First-principles data

r2SCAN+rVV10 gives an epitaxial Ru monolayer with the in-plane lattice constant of its Ir(111) substrate (remark: the added element's arrangement is assumed) a d-band centre of top-layer Ru relative to the Fermi level of -1.53 eV.